At the PW6B95-D3(BJ)//ωB97X-D3(BJ) level, the oxidative addition Pt(CH$_{2}$CHCH$_{2}$)$_{2}$(g) + GeH$_{4}$(g) → PtH(CH$_{2}$CHCH$_{2}$)$_{2}$(GeH$_{3}$)(g) (remark: the same calculation in ωB97M-V missed its lab check on transition metals' reaction enthalpies) shows a reaction enthalpy ΔH$_{r}$ (298 K) of -3.3 kJ/mol.